DFT results

Si0.5Ge0.5(100) fully covered by OH–Si–Ge–H dimers, with the adsorbates on alternating sides of the row, etch step (*Ge)2(*GeH)Si(OH) + HF(g) + H2O(g) → (*Ge)2(*GeH)SiF + H2O(g) + H2O(g) (HF replacing OH, with H2O as the proton's relay), Si site with initial bond lengths Si-O 1.66 Å and Si-Ge 2.39, 2.39, 2.46 Å, breaking the 1.66 Å bond, 1.22 nm² cell | r2SCAN+rVV10 (remark: not checked against measurements; one random arrangement of the alloy) | energy of co-adsorption of both molecules prior to reaction (exothermic negative) -1.32 eV | energy of the separated products relative to the separated reactants -0.38 eV | ΔE_rxn from isolated reactants to adsorbed products (before desorption) -1.26 eV | energy required to desorb both gaseous products 0.88 eV
amorphous SiO2 with 4.1 OH per nm², reaction MoOF4 → MoOF3* + F* at a full inhibitor layer of acetic acid (bound by AcOH + OH* → C2H3O2* + H2O; 3.4 per nm²), less one molecule per cell,, 1.45 nm² cell, gas at 10 Pa | transition-state theory on ωB97M-V//r2SCAN+rVV10 (remark: not checked against measurements; one patch of a glass that a learned potential made; the slab has a lower form; with estimated vibrations) | base-10 logarithm of the unimolecular rate constant from the adsorbed state in s⁻¹ at 400 °C 1.7
a shorted capacitor of polar (Pca21) ZrO2 (001) between Co-ended CoSi2(001) electrodes, 8 cation planes thick, fluorite-type CoSi2 strained to fit the film, abrupt single-domain model, polarization counted from cubic fluorite | RPBE on r2SCAN+rVV10 geometries (remark: not checked against measurements) | out-of-plane electric field in the film (negative when opposite to the polarization) 5.9 MV/cm
aqueous cleavage of the Si-Si bond of Si(OSiH3)(SiH3)(OH)-SiH3 (a cluster model of silicon with oxygen) by OH⁻, microsolvated by 3 extra waters, 1 mol/L etchant, associative route | ωB97M-V/SMD//B3LYP-D4 (remark: this method missed its lab check) | relative Gibbs energy of the post-reaction complex (25 °C, separated reactants as zero) -128.8 kJ mol⁻¹